DFT results

The (10-14) face of silicon carbide [P6_3mc, hexagonal] (4H, 16.5 Å thick slab relaxed in a (1×1) supercell, cut in the 0.16 Å gap between atomic planes, Si outermost on one side and C on the other, Si-terminated side, C site 0.48 Å deeper than the outermost atom) was studied in r²SCAN (remark: may depend on the slab's thickness), where its outward displacement from the ideal bulk position equals -0.06 Å, its lateral displacement relative to the bulk-terminated position equals 0.00 Å, its partial charge from Bader analysis equals -2.65 e, its d_min(C-Si) equals 1.754 Å and its local magnetic moment equals 0.00 μB.